Relaxed structures from a DFT study of the reaction O-BEt2* + O3 → O-BEt(OOOEt)* (oxidant's insertion; following O-H* + BEt3 → O-BEt2* + C2H6; the grafted B is bonded to one O of the surface) on α-cristobalite SiO2(101) with 4.9 single silanols per nm²

They can include metastable forms and reference structures, such as a clean host or a free molecule. Learned potentials proposed many of the starting structures, and made any amorphous part.

A slab (BC4H25O67Si32), relaxed in r2SCAN+rVV10 with the first 40 atoms held:
129
Lattice="12.8567 0 0 -2.0524 12.6918 0 0 0 25" pbc="T T F"
H 7.08 2.814 6
H 3.353 5.987 6
H -0.375 9.16 6
H 8.755 12.333 6
H 1.73 0.184 6.474
H 10.859 3.357 6.474
H 7.132 6.53 6.474
H 3.405 9.703 6.474
O 5.86 1.102 7.332
O 2.133 4.275 7.332
O 11.262 7.448 7.332
O 7.535 10.621 7.332
Si 6.589 2.542 7.355
Si 2.862 5.715 7.355
Si -0.866 8.888 7.355
Si 8.264 12.061 7.355
Si 2.254 0.294 7.843
O 9.266 0.518 7.774
Si 11.383 3.467 7.843
O 5.539 3.691 7.774
Si 7.656 6.64 7.843
O 1.812 6.864 7.774
Si 3.929 9.813 7.843
O 10.942 10.037 7.774
O 0 2.816 7.898
O 9.129 5.989 7.898
O 5.402 9.162 7.898
O 1.675 12.335 7.898
Si 5.232 0.017 8.345
O 2.383 1.84 8.29
Si 1.505 3.19 8.345
O 11.512 5.013 8.29
Si 10.634 6.363 8.345
O 7.785 8.186 8.29
Si 6.907 9.536 8.345
O 4.058 11.358 8.29
O 7.806 2.577 8.414
O 4.078 5.75 8.414
O 0.351 8.923 8.414
O 9.48 12.096 8.414
Si 9.108 1.722 8.848
O 10.409 2.678 8.863
Si 5.377 4.89 8.852
O 6.678 5.848 8.864
Si 1.651 8.066 8.855
O 2.953 9.021 8.864
Si 10.777 11.237 8.852
O -0.774 12.189 8.865
O 5.256 0.639 9.831
O 1.535 3.831 9.824
O 10.679 7.01 9.819
O 6.884 10.171 9.833
O 5.188 4.296 10.343
O 10.543 10.671 10.346
O 8.94 1.155 10.351
O 1.469 7.5 10.358
O 0.124 2.133 11.238
O 9.178 5.357 11.195
Si 9.989 6.757 11.247
Si 4.596 0.401 11.281
Si 0.877 3.567 11.267
O 5.453 8.543 11.317
Si 6.254 9.95 11.301
O 1.753 11.681 11.278
O 3.577 1.615 11.597
O -0.166 4.753 11.603
O 8.98 7.97 11.573
O 5.272 11.172 11.692
Si 9.433 1.4 11.873
Si 5.669 4.514 11.874
Si 1.929 7.691 11.9
Si 11.062 10.845 11.87
O -0.324 10.211 12.02
O 10.891 0.768 12.14
O 7.146 3.908 12.119
O 9.561 2.969 12.232
O 5.784 6.085 12.219
O 3.397 7.075 12.159
Si 8.685 4.32 12.345
O 2.035 9.247 12.319
O -1.662 12.403 12.279
O 5.759 0.447 12.402
Si 12.446 1.107 12.381
O 2.036 3.605 12.395
O 11.134 6.742 12.389
Si 4.945 7.452 12.41
O 7.455 9.955 12.384
Si 1.196 10.627 12.384
Si 3.355 2.733 12.749
Si -0.397 5.883 12.741
Si 8.757 9.07 12.74
O 8.365 0.666 12.833
O 4.626 3.731 12.834
O 0.867 6.885 12.823
O 10.035 10.057 12.845
Si 5.057 12.344 12.789
O -0.178 1.8 13.84
O 8.903 5.026 13.802
O 1.322 11.333 13.836
O 5.148 8.031 13.913
O 8.41 8.32 14.143
H 0.728 1.755 14.177
O 3.009 2.006 14.164
H 9.802 4.973 14.154
O -0.733 5.168 14.167
H 8.705 7.406 14.24
H 6.059 8.134 14.215
H 3.398 1.138 14.324
H -0.386 4.28 14.305
O 4.823 11.74 14.268
H 1.839 10.866 14.517
H 7.555 11.228 14.526
H 2.725 7.544 14.891
H 1.132 8.128 15.42
B 5.546 11.396 15.362
C 7.106 11.493 15.488
H 7.325 12.564 15.601
O 2.926 10.019 15.697
C 2.118 7.807 15.757
H 1.993 6.913 16.368
O 3.445 11.109 16.431
H 7.562 9.637 16.525
O 4.897 10.955 16.502
C 2.798 8.878 16.57
C 7.753 10.706 16.629
H 8.835 10.844 16.637
H 3.803 8.581 16.878
H 2.215 9.177 17.444
H 7.363 11.019 17.598

A slab (BC4H25O67Si32), relaxed in r2SCAN+rVV10 with the first 40 atoms held:
129
Lattice="12.8567 0 0 -2.0524 12.6918 0 0 0 25" pbc="T T F"
H 7.08 2.814 6
H 3.353 5.987 6
H -0.375 9.16 6
H 8.755 12.333 6
H 1.73 0.184 6.474
H 10.859 3.357 6.474
H 7.132 6.53 6.474
H 3.405 9.703 6.474
O 5.86 1.102 7.332
O 2.133 4.275 7.332
O 11.262 7.448 7.332
O 7.535 10.621 7.332
Si 6.589 2.542 7.355
Si 2.862 5.715 7.355
Si -0.866 8.888 7.355
Si 8.264 12.061 7.355
Si 2.254 0.294 7.843
O 9.266 0.518 7.774
Si 11.383 3.467 7.843
O 5.539 3.691 7.774
Si 7.656 6.64 7.843
O 1.812 6.864 7.774
Si 3.929 9.813 7.843
O 10.942 10.037 7.774
O 0 2.816 7.898
O 9.129 5.989 7.898
O 5.402 9.162 7.898
O 1.675 12.335 7.898
Si 5.232 0.017 8.345
O 2.383 1.84 8.29
Si 1.505 3.19 8.345
O 11.512 5.013 8.29
Si 10.634 6.363 8.345
O 7.785 8.186 8.29
Si 6.907 9.536 8.345
O 4.058 11.358 8.29
O 7.806 2.577 8.414
O 4.078 5.75 8.414
O 0.351 8.923 8.414
O 9.48 12.096 8.414
Si 9.109 1.722 8.847
Si 5.379 4.892 8.849
O 10.408 2.679 8.863
O 6.679 5.85 8.863
Si 1.65 8.065 8.856
O 2.952 9.021 8.863
Si 10.775 11.236 8.851
O -0.774 12.188 8.866
O 5.242 0.629 9.84
O 1.534 3.822 9.83
O 10.667 7.02 9.816
O 6.909 10.178 9.827
O 8.944 1.15 10.348
O 5.208 4.291 10.337
O 10.53 10.658 10.336
O 1.463 7.493 10.355
O 9.199 5.367 11.213
Si 4.589 0.416 11.298
O 0.104 2.151 11.261
Si 0.875 3.575 11.277
Si 9.994 6.777 11.254
O 5.452 8.567 11.296
Si 6.263 9.965 11.288
O 1.754 11.696 11.34
O 3.597 1.648 11.625
O -0.151 4.777 11.609
O 8.977 7.98 11.596
O 5.279 11.2 11.633
Si 9.44 1.395 11.868
Si 5.698 4.541 11.861
Si 1.942 7.696 11.893
Si 11.059 10.836 11.856
O -0.338 10.175 11.991
O 10.891 0.752 12.145
O 7.165 3.922 12.129
O 3.412 7.073 12.124
O 9.573 2.964 12.222
O 5.817 6.115 12.178
O -1.647 12.398 12.239
O 2.049 9.257 12.286
O 5.756 0.448 12.424
Si 12.449 1.091 12.383
O 2.03 3.601 12.411
Si 8.709 4.321 12.354
O 11.152 6.774 12.383
Si 4.953 7.466 12.384
O 7.443 9.976 12.392
Si 1.164 10.607 12.396
Si -0.384 5.912 12.743
O 8.36 0.67 12.826
Si 3.38 2.782 12.765
O 4.646 3.785 12.827
O 0.891 6.898 12.835
Si 8.747 9.093 12.752
O 10.026 10.077 12.845
Si 5.065 12.335 12.76
O 8.938 4.999 13.82
O -0.175 1.738 13.862
O 5.141 8.035 13.888
O 1.13 11.202 13.895
H 9.849 4.973 14.147
H 0.72 1.656 14.216
O 3.081 2.111 14.214
O -0.752 5.201 14.164
H 6.042 8.217 14.183
O 8.395 8.364 14.164
O 4.944 11.619 14.207
H 8.717 7.465 14.292
H 1.893 11.648 14.291
H -0.318 4.366 14.367
H 3.764 1.557 14.608
H 7.471 12.601 15.082
H 7.73 1.694 15.315
O 3.153 12.57 15.34
B 4.272 11.751 15.393
H 3.76 9.044 15.686
C 9.419 0.43 16.037
C 8.112 1.112 16.144
H 10.248 1.152 16.073
H 5.646 10.502 16.516
C 3.674 9.603 16.618
C 4.608 10.83 16.614
H 2.628 9.893 16.738
H 7.528 12.408 16.845
O 3.527 0.64 16.893
O 2.352 12.508 16.856
H 7.62 1.23 17.102
H 3.925 8.925 17.436
H 4.528 11.359 17.567

A slab (BC4H25O67Si32), relaxed in r2SCAN+rVV10 with the first 40 atoms held:
129
Lattice="12.8567 0 0 -2.0524 12.6918 0 0 0 25" pbc="T T F"
H 7.08 2.814 6
H 3.353 5.987 6
H -0.375 9.16 6
H 8.755 12.333 6
H 1.73 0.184 6.474
H 10.859 3.357 6.474
H 7.132 6.53 6.474
H 3.405 9.703 6.474
O 5.86 1.102 7.332
O 2.133 4.275 7.332
O 11.262 7.448 7.332
O 7.535 10.621 7.332
Si 6.589 2.542 7.355
Si 2.862 5.715 7.355
Si -0.866 8.888 7.355
Si 8.264 12.061 7.355
Si 2.254 0.294 7.843
O 9.266 0.518 7.774
Si 11.383 3.467 7.843
O 5.539 3.691 7.774
Si 7.656 6.64 7.843
O 1.812 6.864 7.774
Si 3.929 9.813 7.843
O 10.942 10.037 7.774
O 0 2.816 7.898
O 9.129 5.989 7.898
O 5.402 9.162 7.898
O 1.675 12.335 7.898
Si 5.232 0.017 8.345
O 2.383 1.84 8.29
Si 1.505 3.19 8.345
O 11.512 5.013 8.29
Si 10.634 6.363 8.345
O 7.785 8.186 8.29
Si 6.907 9.536 8.345
O 4.058 11.358 8.29
O 7.806 2.577 8.414
O 4.078 5.75 8.414
O 0.351 8.923 8.414
O 9.48 12.096 8.414
Si 9.109 1.722 8.848
O 10.408 2.679 8.863
Si 5.378 4.891 8.851
O 6.678 5.849 8.863
Si 1.65 8.065 8.856
O 2.953 9.02 8.863
Si 10.776 11.237 8.851
O -0.774 12.189 8.866
O 5.233 0.634 9.84
O 1.533 3.838 9.82
O 10.664 7.021 9.816
O 6.923 10.163 9.83
O 8.948 1.153 10.35
O 5.203 4.295 10.343
O 10.538 10.665 10.341
O 1.457 7.497 10.357
O 0.11 2.161 11.247
O 9.176 5.386 11.216
Si 4.593 0.416 11.304
Si 0.871 3.591 11.264
Si 9.984 6.789 11.253
O 5.445 8.576 11.318
Si 6.263 9.971 11.286
O 1.764 11.692 11.342
O 3.591 1.637 11.646
O -0.165 4.785 11.594
O 8.976 8.001 11.593
O 5.292 11.226 11.583
Si 9.44 1.41 11.871
Si 5.684 4.542 11.871
Si 1.931 7.696 11.896
Si 11.06 10.854 11.862
O -0.337 10.198 12.013
O 7.154 3.93 12.142
O 3.4 7.072 12.127
O 10.894 0.777 12.153
O 9.567 2.981 12.212
O 5.8 6.116 12.191
O -1.65 12.418 12.242
O 2.042 9.255 12.297
O 5.77 0.454 12.419
Si 12.454 1.115 12.38
O 2.033 3.631 12.387
Si 8.698 4.334 12.355
O 11.14 6.779 12.385
Si 4.938 7.469 12.396
O 7.435 9.989 12.4
Si 1.172 10.614 12.409
Si -0.397 5.912 12.737
Si 5.079 12.333 12.74
O 8.364 0.684 12.832
Si 3.359 2.786 12.766
O 4.636 3.776 12.838
O 0.877 6.898 12.836
Si 8.745 9.11 12.752
O 10.021 10.098 12.849
O -0.159 1.78 13.849
O 8.937 5.006 13.824
O 5.115 8.03 13.907
O 1.154 11.221 13.903
H 9.854 4.99 14.134
O 4.965 11.566 14.149
H 0.75 1.737 14.179
O 2.987 2.141 14.212
O -0.763 5.185 14.152
H 6.018 8.22 14.19
O 8.399 8.376 14.165
H -0.363 4.326 14.322
H 8.719 7.476 14.285
H 1.957 11.504 14.365
H 3.559 1.48 14.614
H 7.425 12.157 15.208
B 4.599 11.828 15.47
O 3.255 12.343 15.45
H 7.557 1.073 15.661
H 4.084 9.777 15.872
H 5.825 10.08 16.117
C 7.135 12.449 16.219
C 7.748 0.186 16.277
C 4.82 10.388 16.405
H 9.837 0.59 16.51
O 3.721 0.645 16.817
O 4.791 0.057 16.904
H 7.349 11.621 16.896
H 7.374 0.348 17.287
C 4.608 10.415 17.89
H 3.611 10.761 18.163
H 4.713 9.401 18.29
H 5.345 11.035 18.403

A slab (BC4H25O67Si32, net moment 2 μB), relaxed in r2SCAN+rVV10 with the first 40 atoms held:
129
Lattice="12.8567 0 0 -2.0524 12.6918 0 0 0 25" pbc="T T F"
H 7.08 2.814 6
H 3.353 5.987 6
H -0.375 9.16 6
H 8.755 12.333 6
H 1.73 0.184 6.474
H 10.859 3.357 6.474
H 7.132 6.53 6.474
H 3.405 9.703 6.474
O 5.86 1.102 7.332
O 2.133 4.275 7.332
O 11.262 7.448 7.332
O 7.535 10.621 7.332
Si 6.589 2.542 7.355
Si 2.862 5.715 7.355
Si -0.866 8.888 7.355
Si 8.264 12.061 7.355
Si 2.254 0.294 7.843
O 9.266 0.518 7.774
Si 11.383 3.467 7.843
O 5.539 3.691 7.774
Si 7.656 6.64 7.843
O 1.812 6.864 7.774
Si 3.929 9.813 7.843
O 10.942 10.037 7.774
O 0 2.816 7.898
O 9.129 5.989 7.898
O 5.402 9.162 7.898
O 1.675 12.335 7.898
Si 5.232 0.017 8.345
O 2.383 1.84 8.29
Si 1.505 3.19 8.345
O 11.512 5.013 8.29
Si 10.634 6.363 8.345
O 7.785 8.186 8.29
Si 6.907 9.536 8.345
O 4.058 11.358 8.29
O 7.806 2.577 8.414
O 4.078 5.75 8.414
O 0.351 8.923 8.414
O 9.48 12.096 8.414
Si 9.109 1.723 8.845
Si 10.774 11.236 8.849
O 10.41 2.676 8.865
Si 5.378 4.892 8.856
O 6.679 5.849 8.862
Si 1.647 8.063 8.857
O 2.952 9.021 8.865
O -0.772 12.185 8.867
O 5.22 0.618 9.841
O 1.569 3.843 9.818
O 10.695 7.02 9.811
O 6.905 10.165 9.839
O 8.941 1.153 10.35
O 10.504 10.671 10.333
O 5.217 4.307 10.355
O 1.447 7.485 10.351
O 0.267 2.079 11.216
O 9.26 5.32 11.181
Si 4.655 0.405 11.332
Si 0.955 3.543 11.275
Si 10.046 6.734 11.252
O 5.534 8.504 11.334
Si 6.34 9.899 11.326
O 1.913 11.653 11.497
O -0.131 4.684 11.633
O 9.02 7.921 11.612
O 3.634 1.587 11.711
Si 9.544 1.384 11.836
O -0.268 10.139 11.811
Si -1.737 10.797 11.824
O 5.346 11.111 11.762
Si 5.736 4.508 11.88
Si 1.963 7.635 11.881
O 11.003 0.745 12.009
O 3.444 7.014 12.027
O 7.218 3.893 12.087
O 9.637 2.941 12.229
O 5.932 0.533 12.335
Si 12.552 1.055 12.338
Si 8.758 4.294 12.333
O 5.848 6.07 12.263
O 2.07 9.182 12.328
O -1.568 12.344 12.266
O 2.116 3.608 12.398
O 11.209 6.721 12.371
Si 4.96 7.415 12.4
O 7.543 9.924 12.402
Si 1.178 10.528 12.419
Si 5.19 12.377 12.724
O 8.54 0.604 12.843
Si 3.421 2.754 12.824
Si -0.347 5.838 12.752
O 0.944 6.804 12.828
Si 8.846 9.036 12.773
O 10.137 10.007 12.836
O 4.721 3.716 12.856
O -0.149 1.753 13.8
O 8.97 4.993 13.791
O 5.003 8.015 13.901
O 0.937 11.017 13.928
H 9.872 4.951 14.142
O -0.734 5.148 14.176
O 8.546 8.315 14.195
H 0.692 1.611 14.256
O 3.071 2.124 14.273
H 8.769 7.38 14.273
H 5.851 8.164 14.33
O 4.855 11.88 14.29
H -0.335 4.293 14.373
H 1.517 11.588 14.453
H 3.682 1.508 14.707
H 7.744 11.251 14.689
B 3.767 12.29 14.866
H 10.698 0.038 14.999
O 2.701 12.674 15.338
C 8.344 11.775 15.435
H 9.249 11.185 15.605
H 6.907 9.402 15.764
O -1.081 12.497 15.855
H 5.441 10.16 16.402
H 6.634 12.507 16.519
O -0.189 12.137 16.581
C 6.396 9.707 16.679
C 7.572 11.978 16.733
H 6.178 8.806 17.255
H 8.144 12.633 17.396
C 7.261 10.678 17.474
H 8.204 10.188 17.735
H 6.764 10.916 18.42

A slab (BC4H25O67Si32), relaxed in r2SCAN+rVV10 with the first 40 atoms held:
129
Lattice="12.8567 0 0 -2.0524 12.6918 0 0 0 25" pbc="T T F"
H 7.08 2.814 6
H 3.353 5.987 6
H -0.375 9.16 6
H 8.755 12.333 6
H 1.73 0.184 6.474
H 10.859 3.357 6.474
H 7.132 6.53 6.474
H 3.405 9.703 6.474
O 5.86 1.102 7.332
O 2.133 4.275 7.332
O 11.262 7.448 7.332
O 7.535 10.621 7.332
Si 6.589 2.542 7.355
Si 2.862 5.715 7.355
Si -0.866 8.888 7.355
Si 8.264 12.061 7.355
Si 2.254 0.294 7.843
O 9.266 0.518 7.774
Si 11.383 3.467 7.843
O 5.539 3.691 7.774
Si 7.656 6.64 7.843
O 1.812 6.864 7.774
Si 3.929 9.813 7.843
O 10.942 10.037 7.774
O 0 2.816 7.898
O 9.129 5.989 7.898
O 5.402 9.162 7.898
O 1.675 12.335 7.898
Si 5.232 0.017 8.345
O 2.383 1.84 8.29
Si 1.505 3.19 8.345
O 11.512 5.013 8.29
Si 10.634 6.363 8.345
O 7.785 8.186 8.29
Si 6.907 9.536 8.345
O 4.058 11.358 8.29
O 7.806 2.577 8.414
O 4.078 5.75 8.414
O 0.351 8.923 8.414
O 9.48 12.096 8.414
Si 9.11 1.722 8.847
O 10.408 2.68 8.863
Si 5.378 4.891 8.852
O 6.678 5.849 8.863
Si 1.65 8.065 8.855
O 2.952 9.021 8.864
Si 10.777 11.237 8.852
O -0.775 12.19 8.865
O 5.239 0.633 9.841
O 1.524 3.842 9.816
O 10.668 7.015 9.818
O 6.906 10.173 9.828
O 8.948 1.15 10.346
O 5.199 4.294 10.343
O 10.554 10.666 10.346
O 1.462 7.491 10.354
O 0.099 2.164 11.244
O 9.171 5.383 11.218
Si 4.583 0.413 11.3
Si 0.858 3.595 11.258
Si 9.984 6.782 11.253
O 5.44 8.555 11.29
Si 6.25 9.956 11.283
O 1.731 11.697 11.303
O 3.586 1.639 11.636
O -0.176 4.79 11.589
O 8.979 7.999 11.579
O 5.271 11.193 11.632
Si 9.432 1.408 11.869
Si 5.679 4.53 11.873
Si 1.933 7.688 11.893
Si 11.058 10.862 11.873
O 7.149 3.918 12.141
O 3.401 7.071 12.14
O -0.335 10.22 12.056
O 10.886 0.774 12.157
O 9.564 2.979 12.212
O 5.799 6.104 12.199
O 2.047 9.251 12.284
O -1.659 12.425 12.254
O 5.75 0.431 12.426
Si 12.443 1.124 12.385
O 2.027 3.643 12.372
Si 8.692 4.329 12.358
O 11.135 6.779 12.39
Si 4.945 7.462 12.389
O 7.427 9.965 12.391
Si 1.192 10.618 12.392
Si -0.402 5.911 12.739
Si 8.744 9.098 12.744
O 8.345 0.685 12.817
Si 3.342 2.786 12.759
O 4.631 3.764 12.84
O 0.874 6.899 12.832
O 10.012 10.097 12.846
Si 5.066 12.329 12.765
O -0.166 1.799 13.847
O 8.923 5.005 13.824
O 5.151 8.052 13.886
O 1.316 11.262 13.875
H 0.745 1.76 14.174
O 2.95 2.138 14.194
H 9.831 4.964 14.157
O -0.76 5.185 14.154
H 6.064 8.143 14.189
O 8.393 8.355 14.151
O 4.87 11.653 14.221
H -0.361 4.326 14.328
H 8.747 7.47 14.288
H 2.047 10.971 14.432
H 7.641 11.541 14.391
H 3.553 1.51 14.615
O 5.978 1.73 15.271
H 3.349 9.556 15.256
B 5.657 11.273 15.292
C 7.168 11.714 15.364
H 9.234 0.118 15.456
O 5.105 0.876 15.642
O 7.124 1.623 15.774
C 3.494 10.079 16.205
H 2.892 10.993 16.212
H 8.066 10.01 16.375
C 4.968 10.412 16.407
H 5.554 9.488 16.512
C 8.009 11.095 16.48
H 9.031 11.478 16.466
H 3.101 9.436 16.994
H 5.122 10.918 17.37
H 7.591 11.31 17.465
